Simulation summary

| compound | space group | system | method | remark | result |
|---|---|---|---|---|---|
| gas-phase silylation reaction SiH2I2 + SiHCl3 → SiHI2SiCl3 + H2 | - | - | PW6B95-D3(BJ)//ωB97X-D3(BJ) | not checked against measurements | enthalpy barrier at 298 K with respect to the free reactants on the singlet potential energy surface 256.3 kJ/mol |
| adsorbate-free Al(111) surface | - | ordered monolayer of the carboxylic acid C13H23F3O2 (R-COOH → RCOO* + ½ H2, R = 12,12,12-trifluorododecyl) | rev-vdW-DF2 | not checked against measurements; a thicker slab binds a little more weakly; a small difference, which magnifies errors | reaction energy ΔEr per molecule inserted into the monolayer (from 3.63 to 4.15 molecules/nm², negative if downhill) -2.7 eV; reaction energy ΔEr per molecule inserted into the monolayer (from 4.15 to 4.84 molecules/nm², negative if downhill) -2.4 eV |
| bare Pt(111) | - | ordered monolayer of the carboxylic acid C7H6O2 (R-COOH → RCOO* + ½ H2, R = phenyl), 4.28 molecules per nm², 2 per cell | r2SCAN+rVV10 on rev-vdW-DF2 geometries | this kind of calculation missed its lab check; such changes were mostly too negative | work-function modification Δϕ due to the coating -2.25 eV |
| 2H-S2W | P6_3/mmc | C-vacancy pair (C_S–Vac_W), 2H polytype, at the measured lattice, charge -2, C1 symmetry, local vibrational mode: the 2nd highest of 4 | r²SCAN | - | fraction of the mode's kinetic energy localized on the defect's C atom 0.81; normalized kinetic energy distribution (KED) weight in the mode for a neighboring S atom 1.79 Å away from the defect's C 0.11; normalized kinetic energy distribution (KED) weight in the mode for a neighboring S atom 1.80 Å away from the defect's C 0.07; tilt of the defect C atom's oscillation direction away from the c-axis 7 degrees |
| (0001) face of hexagonal-phase La2O3 after hydroxylation, with OH at an areal density of 10.0 nm⁻² | - | N atom (in C6H18N3Ta; bonded to 2 C and Ta; N-C 1.44 Å, N-Ta 2.08 Å; one of 2 alike) of the adsorbed product of the step O-H* + O-Ta(NMe2)4* → (O)2Ta(NMe2)3* + HNMe2 (earlier: Ta(NMe2)5 binds at O-H and loses NMe2 as HNMe2), adsorbed at a surface density of 0.83 × 10¹⁴ per cm² | r2SCAN ΔSCF on r2SCAN+rVV10 geometries | not checked against measurements; one of several forms of this termination; the surface is metastable, as it has a lower form; the product may have lower forms | ground-state (initial-state) contribution to the N 1s binding-energy shift relative to N bonded to 2 C and Ta in gaseous Ta(NMe2)5, averaged over 5 such atoms -1.38 eV |
| a-Si2N2O with coverages of 1.7 nm⁻² for NH2, 3.4 nm⁻² for OH and 3.4 nm⁻² for NH | - | etch step (*NH)2(*O)Si(OH) + HF(g) + H2O(g) → (*NH)2SiF(OH) + *OH + H2O(g) (HF breaking the Si-O back bond, with H2O as the proton's relay), central Si with r(Si–O) = 1.62, 1.66 Å and r(Si–N) = 1.70, 1.73 Å before reaction, scissile bond 1.66 Å, A_cell = 1.18 nm² | transition-state theory on rev-vdW-DF2//r2SCAN+rVV10 | r2SCAN+rVV10 missed its lab check on barriers; a lower path may exist; its edge-sharing tetrahedra may be unusually reactive; one patch of a glass that a learned potential made; one site of one small amorphous model; the surface is metastable, as it has a lower form | log10 of the elementary-step rate constant in s⁻¹ from the adsorbed state at T = 25 °C -27.5; log10 of the elementary-step rate constant in s⁻¹ from the adsorbed state at T = 250 °C -10.7; log10 of the elementary-step rate constant in s⁻¹ from the adsorbed state at T = 600 °C -1.8 |
| amorphous In-Ga-O with In:Ga = 3:1 | - | In atom (bonded to 5 O; to 6 O without the defect; 2.45 Å from the defect) at an O vacancy holding two H (charge 0; as two H on metals; the missing O was bonded to 3 In and 1 Ga; nearest metals In at 2.1 Å, Ga at 2.2 Å, In at 2.3 Å, In at 2.4 Å and In at 3.3 Å) | r²SCAN | not checked against measurements; a learned potential made the glass; with the core hole its sign may differ | In 1s XPS binding energy shift (initial-state approximation) referenced to the mean of all In sites in the defect-free film -0.46 eV; initial-state contribution to the In 1s binding energy shift, referenced to the same atom with no defect present 0.34 eV |
| amorphous In-Ga-O with In:Ga = 2:1 | - | In atom (neighbours O at 1.99, 2.20, 2.21 and 2.59 Å; H at 2.07 Å; nearest metal Ga at 3.02 Å; 1.75 Å from the defect) with the most spin in its sphere at an O vacancy holding one H (charge 0; as H on metal; the missing O was bonded to 2 In and 2 Ga; nearest metals In at 1.8 Å, Ga at 2.1 Å, In at 2.5 Å, Ga at 2.9 Å and In at 3.0 Å) | HSE06 on r2SCAN geometries | not checked against measurements; a learned potential made the glass; it may ionize in a larger cell; this method's Ga and In couplings were 30 to 70% too small in two measured radicals; the isotropic part lacks core polarization; this form is never the stable one in HSE06 | ¹¹⁵In isotropic hyperfine coupling constant 3315 MHz; weakest principal hyperfine coupling to the indium-115 nucleus 3233 MHz; second-strongest principal hyperfine coupling to the indium-115 nucleus 3236 MHz; ¹¹⁵In A-tensor principal value (largest by absolute value) 3475 MHz |
| zincblende InP | - | In-site Au (Au_In), charge +1, spin 3/2, about Td symmetry, nucleus: P with 4 In at 2.56 to 2.57 Å, 6.42 Å from the atom with the most spin, mean of 12 alike | DD-PBE0 on HSE06 geometries | the ground state is unsure; the isotropic part lacks core polarization | ³¹P isotropic hyperfine interaction a_iso 6.35 MHz; anisotropic part of the ³¹P hyperfine tensor, (A∥ − a_iso)/2 4.55 MHz |
| acac dissociation from adsorbed Ir(acac)(CO)2 into Ir(CO)2* + acac* on Al-precovered Ir(211) (4.4 Al/nm²) | - | 1.82 nm² cell, acac: acetylacetonate | RPBE//rev-vdW-DF2 | an adsorbed state may be short-lived; no saddle, as the path falls straight to the products | maximum energy along the proposed reaction path, relative to the adsorbed reactant 0.31 eV |
| Si(100)-(2×1) with every dimer capped by one OH and one H, the OH groups aligned on one side of the row | - | N atom (in C11H24N3Zr; bonded to H, 2 C and Zr) of reacted ZrCp(NMe2)3 (turned into C11H24N3Zr (with H from the slab, on O)), adsorbed at a surface density of 0.85 × 10¹⁴ per cm² | PBEsol ΔSCF on r2SCAN+rVV10 geometries | not checked against measurements; the surface is metastable, as it has a lower form; other products may be lower | N 1s core-level shift (CLS) vs. gas-phase CpZr(NMe2)3 N bonded to 2 C and Zr, mean of 3 alike atoms 1.72 eV |
| Sc-doped antipolar orthorhombic Pbca HfO2 with 6.25% Sc on the cation sites and 1.56% charge-compensating O vacancies on the O sites | - | Hf30Sc2O63 SQS supercell, one configuration, matched to the polar phase's (001) plane at +3% biaxial strain, own lowest-energy orientation | LDA | not checked against measurements | energy referenced to the polar Pca21 film -35.3 meV per formula unit |
| α-cristobalite SiO2(101) slab bearing 4.9 single silanols (≡Si-OH) per square nanometer of surface | - | band of the torsion of CH3 bonded to C (mixed with the skeletal bend at N bonded to two C and Hf; 2 modes per cell) at the reacting site after the step O-H* + Hf(NEt2)4 → O-Hf(NEt2)3* + HNEt2, 1.6 nm² surface cell | rev-vdW-DF2 | such values missed their lab check in r2SCAN+rVV10; the product may have lower forms; less sure, as it couples to atoms that were held | mean harmonic wavenumber weighted by IR intensity 304 cm-1 |
| NiAl | Pm-3m | C-O pair (C off-centre on a vacant Ni site and O off-centre on a vacant Ni site), CsCl type structure, 108-site supercell | r²SCAN | not checked against measurements; the lone C has another site of nearly the same energy; may include binding to the vacancies beside the guests; the two sharing one site, which wasn't tried, may be lower | Eb of the most stable configuration found (Eb > 0 for attraction) 1.370 eV |
| MgZnO2 (Pmc21) with W replacing 6.25% of the Zn atoms, i.e. 1.3×10²¹ W atoms per cm³ | - | ordered alloy, periodic array of neutral dopants, at the undoped r2SCAN lattice, site symmetry 1, no spin-orbit coupling | TASK on r2SCAN geometries | not checked against measurements; another form is close in energy, and other methods may prefer it | E − E_VBM of the second-lowest majority-spin W d level in the conduction band, band average 5.02 eV; lower edge of the second-lowest majority-spin W d resonance in the conduction band relative to the valence band maximum 4.93 eV; top of the second-lowest majority-spin W d level in the conduction band above the valence band edge 5.24 eV; occupied fraction of the second-lowest majority-spin W d-like level in the CB 0.0 %; W character of the second-lowest majority-spin W d resonance in the conduction band 58 % |
| polar orthorhombic ZrO2 (space group Pca2₁) | - | on a (011) polar-phase template at 0% epitaxial strain, each phase in its own minimum-energy orientation | r2SCAN+rVV10 | - | cell volume normalized per cation site 33.90 Å³; average in-plane normal stress, (σ1 + σ2)/2, tension positive -0.1 GPa |
| the aqueous cleavage of the Si-C bond of Si(OH)2F-CH3 (a cluster model of a low-k organosilicate) by two HF | - | 3 further explicit waters, etchant at 1 mol/L, its parts already together, associative path | LC-ωPBE-D3(BJ)/SMD//B3LYP-D4 | this method missed its lab check; B3LYP-D4 and ωB97M-V disagree, so the saddle may be misplaced | maximum Gibbs energy rise from the reactants or any minimum to a later transition state at 25 °C 144.7 kJ/mol; log₁₀(k_TST/s⁻¹) per bond (25 °C, [preassociated etchant] = 1 M) -12.6 |
| amorphous Ga-Zn oxide (Ga:Zn = 2:1) | - | O atom (of a hydroxyl; neighbours Ga at 1.86 Å (which has 4 O), Ga at 2.00 Å (5 O); H at 0.979 Å; 0.98 Å from the defect) at interstitial H (charge -1; as a hydroxyl; nearest metals Ga at 2.4 Å, Ga at 2.6 Å, Ga at 2.9 Å, Zn at 3.0 Å and Ga at 3.1 Å) | HSE06 on r2SCAN geometries | such values missed their lab check; a learned potential made the glass; metals trap two of the electrons | ¹⁷O quadrupole coupling constant (C_Q) 7.72 MHz; quadrupole asymmetry parameter η 0.61 |
| interstitial Si near the interface of HfO2/SiO2 on Si(001) | - | 2.2 Å into the amorphous SiO2 from interface 2, the first interface of SiO2 with HfO2, bonded to 4 O at charge +2, bonded to 2 O at charge 0 | HISS | one site in one model; a metastable level in HSE06; includes a wider rearrangement of the stack; the defect moves or rebonds away from this site; its depth differs with its charge; the same calculation in HSE06 missed its lab check | Et − Ev (+1/0), Si 0.68 eV |
| vacant arsenic site near the boundary between the HfO2 overlayer and indium-terminated InAs(001) | - | 5.0 Å from interface 1 toward the InAs bulk, top cation-terminated (001) InAs/HfO2 boundary, bonds to 4 In | HISS | one site in one model; the same calculation in HSE06 missed its lab check | defect effective U parameter centered on charge state +2 -0.53 eV; defect effective U parameter centered on charge state +1 1.12 eV; defect effective U parameter centered on charge state 0 -0.22 eV; defect effective U parameter centered on charge state -1 0.55 eV |
| aqueous [Au(C2H3O2)(OH)]⁻ | - | linear, singlet, ligand bound by 1 carboxyl O; ligand, in any protonation state: acetate | ωB97M-V/SMD//B3LYP-D4 with no outer waters | - | intrinsic atomic orbital (IAO) charge of the Au atom 0.46 e; q_IAO(OAc) -0.76 e; intrinsic atomic orbital (IAO) charge of the hydroxo ligand -0.70 e; max q_IAO(H) 0.378 e |
| the reaction N2O* → N2* + O* on Mo(110) precovered with 4.5 N(CH3)2 per nm² | - | 1.12 nm² cell | rev-vdW-DF2 | not checked against measurements; an adsorbed state may be short-lived; it may split as it lands | reaction energy relative to isolated adsorbed species, without coadsorbate interactions -3.40 eV |
| h-BN | P6_3/mmc | N-H pair (N_B–H_i), at the measured lattice, charge 0, spin 1/2, about Cs symmetry, nucleus: B with 3 N at 1.45 to 1.48 Å, 2.51 Å from the atom with the most spin, mean of 2 alike | DD-PBE0 on HSE06 geometries | - | ¹¹B Fermi contact term A_iso 9.23 MHz; axial part b of the boron-11 hyperfine tensor (where A∥ = a + 2b) 2.59 MHz; nuclear quadrupole coupling constant of ¹¹B 3.48 MHz; Voronoi spin population of the atom 0.035 electrons |
| amorphous In-Ga oxide (In:Ga = 1:5) | - | Ga atom (bonded to 5 O at 1.84 to 2.09 Å), defect-free, quenched sample 4 | r²SCAN | such values missed their lab check; a learned potential made the glass | ⁷¹Ga quadrupole coupling C_Q (eQV_zz/h) 12.3 MHz; quadrupole asymmetry parameter η 0.55 |
| CdTe (F-43m) with In on 3.12% of the Cd sites (4.5×10²⁰ cm⁻³) | - | periodic array of neutral dopants, at the undoped r2SCAN+rVV10 lattice, no spin-orbit coupling | LAK on r2SCAN geometries | not checked against measurements; its carriers are neither clearly free nor bound | total spin moment per impurity 0.89 Bohr magnetons; atom-resolved magnetic moment M(In) 0.20 Bohr magnetons; magnetic moment μNN on the neighbors of In 0.35 Bohr magnetons |
| CV | Fm-3m | O_i diffusion, O_C at rest (C ejected), p(H2O) = p(H2) = 1 bar, infinite dilution, compound formation suppressed | RPBE + harmonic transition-state theory on rescaled r2SCAN geometries and vibrations | not checked against measurements; run without spin, though r2SCAN would give the crystal moments; a lower path may have been missed | log₁₀ of the permeability Φ (atoms m⁻¹ s⁻¹) at 100 °C -63.8; log₁₀ of the permeability Φ (atoms m⁻¹ s⁻¹) at 400 °C -26.0; log₁₀ of the permeability Φ (atoms m⁻¹ s⁻¹) at 800 °C -8.3 |
| wurtzite GaN | - | Cd-Zn pair (Cd_Ga–Zn_Ga), charge 0, spin 1, about C1 symmetry, nucleus: Cd with 4 N at 2.12 to 2.23 Å, part of the defect, 2.17 Å from the atom with the most spin | r2SCAN on HSE06 geometries | the isotropic part lacks core polarization | isotropic part of the hyperfine interaction with cadmium-111 235 MHz; anisotropic ¹¹¹Cd hyperfine coupling constant b (A∥ = a + 2b) 14.6 MHz |
| amorphous phase of In-Ga-Zn-O with 4:2:3 cation stoichiometry | - | Zn atom (bonded to 5 O; 3.86 Å from the defect) at an O vacancy holding one H (charge -1; as H on metal; the missing O was bonded to 1 In, 1 Ga and 2 Zn; nearest metals Ga at 1.7 Å, Zn at 1.9 Å, Zn at 1.9 Å, In at 2.6 Å and Ga at 3.2 Å) | LAK on r2SCAN geometries | such values missed their lab check; a learned potential made the glass; metals trap two of the electrons, and in HSE06 such forms are almost never as stable as charge +1; the sign means little, as η is near 1 | ⁶⁷Zn C_Q 8.3 MHz |
| hydroxylated anatase TiO2(001) surface (4.7 terminal OH/nm²) | - | C atom (in C4H13N2OTi; bonded to 3 H and N; one of 4 alike) of the adsorbed product of the step O-Ti(NMe2)3* + OH → O-Ti(NMe2)2(OH)* + NMe2 (earlier: Ti(NMe2)4 binds at O-H and loses NMe2 as HNMe2), adsorbed at a surface density of 0.78 × 10¹⁴ per cm² | PBEsol ΔSCF on r2SCAN+rVV10 geometries | its lab check passed, but had no case like this; the real surface's full reconstruction is left out; the product may have lower forms | C 1s BE (vs. E_vac of the adsorbate-free surface, one-point calibration to experiment) 290.46 eV |
| silicon cluster SiH2(SiH3)-H: Si-H cleavage by acid hydrolysis with aqueous H3O⁺ | - | microsolvated by 3 additional H2O, c(etchant) = 1 mol/L, direct path without an adduct | PBE0-D3(BJ)/SMD//B3LYP-D4 | this method missed its lab check; the change with temperature is unreliable; probably too high, as the hydronium must stay beside the bond | log10(k_Eyring/s⁻¹) per bond at 80 °C with 1 mol/L etchant -7.4; log10(k_Eyring/s⁻¹) per bond at 160 °C with 1 mol/L etchant -5.3 |
| reaction Al(Me-amd)(C2H5)2* → Al(Me-amd)(C2H5)* + C2H5* on Al/Cu-terminated η2-CuAl(001) (axes b < c < a) | - | Me-amd: N,N'-dimethylacetamidinate | RPBE//rev-vdW-DF2 | this method puts whole depositions too far uphill | reaction energy relative to isolated adsorbed species, without coadsorbate interactions -1.05 eV |
| adsorbate-free Ru(0001) surface | - | ordered monolayer of the thiol C18H38S (R-SH → RS* + ½ H2, R = octadecyl), coverage 5.29 molecules nm⁻², 1 per surface cell | rev-vdW-DF2 | not checked against measurements | energy change per molecule on reaction of the gas with the uncoated surface (negative if energy is released) -3.55 eV; SAM formation energy per area vs the unfunctionalized surface and gas-phase precursor (favorable when negative) -18.8 eV/nm²; bare-substrate work function 5.35 eV |